Within hybrid DFT (HSE06), an interstitial Ar atom in bixbyite lanthanum oxide (μ<sub>i</sub> = μ<sub>i</sub>(pure element) for every species) (remark: a lower state may be missing; the guest may have taken a host atom's site; not checked against measurements) is found to have a ΔE<sub>f</sub>(q = +2) with the Fermi energy at the VBM of 2.56 eV.
Sn substituting for Se in Zn<sub>3</sub>MgSe<sub>4</sub> (space group P-43m) (alloy with ordered site occupancies, growth conditions best suited to forming the defect, μ_Sn − μ_Sn(elemental) = 0 eV, μ_Se − μ_Se(elemental) = -1.7 eV) was studied in r²SCAN with HSE06 band edges (remark: not checked against measurements), where its ΔE<sub>f</sub>(q = +3) with the Fermi energy at the VBM equals -0.03 eV, its ΔE<sub>f</sub>(q = +2) with the Fermi energy at the VBM equals 0.66 eV, its ΔE<sub>f</sub>(q = +1) with the Fermi energy at the VBM equals 1.46 eV, its ΔE<sub>f</sub>(q = 0) with the Fermi energy at the VBM equals 2.57 eV, its ΔE<sub>f</sub>(q = -1) with the Fermi energy at the VBM equals 4.39 eV and its ΔE<sub>f</sub>(q = -2) with the Fermi energy at the VBM equals 7.19 eV.
B substituting for O in ZnMgO<sub>2</sub> (space group Pmc2<sub>1</sub>) (ordered alloy, Wyckoff position 2a, neighbors: 2 Mg + 2 Zn, mean distance 1.98 Å, elemental reservoirs) was studied in hybrid DFT (HSE06) (remark: an unsure finite-size correction; not checked against measurements), where its ΔE<sub>f</sub>(q = +5) with the Fermi energy at the VBM equals -4.43 eV.
Bi on Zn's site in zinc-blende ZnS (space group F-43m) (in the growth that favours it most, with chemical potentials relative to the elements of 0 eV for Bi and -1.26 eV for Zn) was studied in r²SCAN with HSE06 band edges (remark: not checked against measurements), where its ΔE<sub>f</sub>(q = +1) with the Fermi energy at the VBM equals -0.03 eV, its ΔE<sub>f</sub>(q = 0) with the Fermi energy at the VBM equals 2.43 eV, its ΔE<sub>f</sub>(q = -1) with the Fermi energy at the VBM equals 5.56 eV, its ΔE<sub>f</sub>(q = -2) with the Fermi energy at the VBM equals 9.35 eV, its ΔE<sub>f</sub>(q = -3) with the Fermi energy at the VBM equals 13.14 eV and its defect formation enthalpy with the Fermi energy at midgap equals 1.66 eV.
Within r²SCAN with HSE06 band edges + a polaron self-interaction correction, K substituting for Al in YAG (YAG) (substitutional 16a site bonded to 6 O, mean bond length at the site 1.92 Å, chemical-potential limit that minimises the formation energy, μ_K − μ_K(elemental) = -2.2 eV, μ_Al − μ_Al(elemental) = -6.85 eV) (remark: a lower state may be missing; not converged with the cell's size; not checked against measurements) is found to have a ΔE<sub>f</sub>(q = -1) with the Fermi energy at the VBM of 7.86 eV.
Gd substituting for Ge in Ge<sub>4</sub>Se<sub>3</sub>S (space group P-1) (an ordered alloy, on the 2i site with 1 S + 2 Se neighbours at a mean 2.53 Å, with chemical potentials relative to the elements of 0 eV for Gd and 0 eV for Ge) was studied in r²SCAN+rVV10 with HSE06 band edges (remark: not converged with the cell's size; the guest's 4f shell is frozen; not checked against measurements), where its ΔE<sub>f</sub>(q = +1) with the Fermi energy at the VBM equals -4.62 eV and its defect formation enthalpy with the Fermi energy at midgap equals -3.89 eV.
Within r²SCAN+rVV10 with HSE06 band edges, an interstitial Ti atom in stibnite antimony trisulfide (space group Pnma) (at the chemical-potential limit giving the lowest formation energy, Δμ(Ti) = -3.5 eV (elemental reference)) (remark: a lower state may be missing; the guest may have taken a host atom's site; not checked against measurements) is found to have a ΔE<sub>f</sub>(q = 0) with the Fermi energy at the VBM of 2.37 eV and a ΔE<sub>f</sub>(q = -2) with the Fermi energy at the VBM of 5.47 eV.
Within r²SCAN+rVV10 with HSE06 band edges, Ni on Al's site in Al4Sb3As (space group P-43m) (an ordered alloy, in the growth that favours it most, with chemical potentials relative to the elements of -0.86 eV for Ni and -0.48 eV for Al) (remark: not converged with the cell's size; not checked against measurements) is found to have a ΔE<sub>f</sub>(q = +1) with the Fermi energy at the VBM of 2.47 eV.
Within r²SCAN with HSE06 band edges, Pd substituting for Al in Al<sub>3</sub>GaP<sub>4</sub> (space group P-43m) (alloy with ordered site occupancies, growth conditions best suited to forming the defect, μ_Pd − μ_Pd(elemental) = -0.74 eV, μ_Al − μ_Al(elemental) = -1.12 eV) (remark: not checked against measurements) is found to have a ΔE<sub>f</sub>(q = +2) with the Fermi energy at the VBM of 1.76 eV, a ΔE<sub>f</sub>(q = +1) with the Fermi energy at the VBM of 1.88 eV, a ΔE<sub>f</sub>(q = 0) with the Fermi energy at the VBM of 2.45 eV, a ΔE<sub>f</sub>(q = -1) with the Fermi energy at the VBM of 3.64 eV, a ΔE<sub>f</sub>(q = -2) with the Fermi energy at the VBM of 5.58 eV and a defect formation enthalpy with the Fermi energy at midgap of 2.45 eV.
Within hybrid DFT (HSE06), an interstitial B atom in β-silicon nitride (space group P6<sub>3</sub>/m) (μ<sub>i</sub> = μ<sub>i</sub>(pure element) for every species) (remark: a lower state may be missing; the guest may have taken a host atom's site; not checked against measurements) is found to have a ΔE<sub>f</sub>(q = -3) with the Fermi energy at the VBM of 17.97 eV.
Within r²SCAN with HSE06 band edges, Pb substituting for Zr in zircon (ZrSiO<sub>4</sub>) (growth conditions chosen to minimise the dopant's formation energy, chemical potentials of -1.69 eV (Pb) and -9.29 eV (Zr) referenced to the elements) (remark: not checked against measurements) is found to have a ΔE<sub>f</sub>(q = 0) with the Fermi energy at the VBM of 1.67 eV, a ΔE<sub>f</sub>(q = -1) with the Fermi energy at the VBM of 5.19 eV, a ΔE<sub>f</sub>(q = -2) with the Fermi energy at the VBM of 8.82 eV and a defect formation enthalpy with the Fermi energy at midgap of 1.67 eV.
Within r²SCAN with HSE06 band edges, B substituting for O in rhombohedral lanthanum aluminate (growth conditions chosen to minimise the dopant's formation energy, chemical potentials of -0.6 eV (B) and -5.63 eV (O) referenced to the elements) (remark: not checked against measurements) is found to have a ΔE<sub>f</sub>(q = +4) with the Fermi energy at the VBM of -7.88 eV, a ΔE<sub>f</sub>(q = +3) with the Fermi energy at the VBM of -5.37 eV, a ΔE<sub>f</sub>(q = +2) with the Fermi energy at the VBM of -2.04 eV, a ΔE<sub>f</sub>(q = +1) with the Fermi energy at the VBM of 1.66 eV, a ΔE<sub>f</sub>(q = 0) with the Fermi energy at the VBM of 5.36 eV and a ΔE<sub>f</sub>(q = -1) with the Fermi energy at the VBM of 8.94 eV.
An interstitial Pd atom in CdMg<sub>3</sub>Te<sub>4</sub> (space group P-43m) (ordered alloy, under the most favorable growth conditions for the defect, Δμ_Pd = -0.35 eV relative to the elemental phase) was studied in r²SCAN+rVV10 with HSE06 band edges (remark: a lower state may be missing; an unsure finite-size correction; not checked against measurements), where its ΔE<sub>f</sub>(q = +3) with the Fermi energy at the VBM equals 1.07 eV.
Re substituting for Be in wurtzite beryllium oxide (space group P6<sub>3</sub>mc) (growth conditions chosen to minimise the dopant's formation energy, chemical potentials of 0 eV (Re) and -3.48 eV (Be) referenced to the elements) was studied in r²SCAN with HSE06 band edges (remark: an unsure finite-size correction; not checked against measurements), where its ΔE<sub>f</sub>(q = +5) with the Fermi energy at the VBM equals -3.10 eV, its ΔE<sub>f</sub>(q = +4) with the Fermi energy at the VBM equals -3.15 eV, its ΔE<sub>f</sub>(q = +3) with the Fermi energy at the VBM equals -2.74 eV, its ΔE<sub>f</sub>(q = +2) with the Fermi energy at the VBM equals -0.49 eV, its ΔE<sub>f</sub>(q = -3) with the Fermi energy at the VBM equals 30.51 eV and its ΔE<sub>f</sub>(q = -4) with the Fermi energy at the VBM equals 39.26 eV.
Mg on Sn's site in Zn2SnO4 (space group P4122) (in the growth that favours it most, with chemical potentials relative to the elements of -4.95 eV for Mg and -3.41 eV for Sn) was studied in r²SCAN with HSE06 band edges (remark: the defect may not keep this charge in a larger cell; not checked against measurements), where its ΔE<sub>f</sub>(q = +2) with the Fermi energy at the VBM equals 3.57 eV.
C on S's site in Ge4SeS3 (space group P-1) (an ordered alloy, on the 2i site with 3 Ge neighbours at a mean 2.43 Å, in the growth that favours it most, with chemical potentials relative to the elements of 0 eV for C and -0.6 eV for S) was studied in r²SCAN+rVV10 with HSE06 band edges (remark: not checked against measurements), where its ΔE<sub>f</sub>(q = +4) with the Fermi energy at the VBM equals 3.82 eV, its ΔE<sub>f</sub>(q = +3) with the Fermi energy at the VBM equals 4.02 eV, its ΔE<sub>f</sub>(q = +1) with the Fermi energy at the VBM equals 3.86 eV, its ΔE<sub>f</sub>(q = 0) with the Fermi energy at the VBM equals 3.60 eV, its ΔE<sub>f</sub>(q = -1) with the Fermi energy at the VBM equals 3.80 eV and its ΔE<sub>f</sub>(q = -2) with the Fermi energy at the VBM equals 4.26 eV.
Within r²SCAN+rVV10 with HSE06 band edges, Sr substituting for In in indium antimonide-I (at chemical potentials of 0 eV (Sr) and 0 eV (In) with respect to the elemental reference phases) (remark: an unsure finite-size correction; not checked against measurements) is found to have a ΔE<sub>f</sub>(q = 0) with the Fermi energy at the VBM of 0.30 eV, a ΔE<sub>f</sub>(q = -1) with the Fermi energy at the VBM of 0.32 eV and a defect formation enthalpy with the Fermi energy at midgap of 0.14 eV.